Computed values

| Crystal | Theory | Remark | Standard deviation over sites of the Fermi level, counted upwards from the conduction band minimum, at which the ion takes two electrons and parts into a neutral O vacancy and a distant ion (charge +1) [eV] |
|---|---|---|---|
| O-site F dopant in amorphous InGaZnO (In/Ga/Zn = 1/4/1) | HSE06 (relaxed in HSE06) | a learned potential made the glass; not checked against measurements; some of the neutral vacancies are shallow in r2SCAN, and may ionise in a larger cell | 0.28 |
| O-site F dopant in amorphous InGaZnO (In/Ga/Zn = 1/2/1) | DD-PBE0 | a learned potential made the glass; not checked against measurements; the sites that gave a value needn't be typical | 0.25 |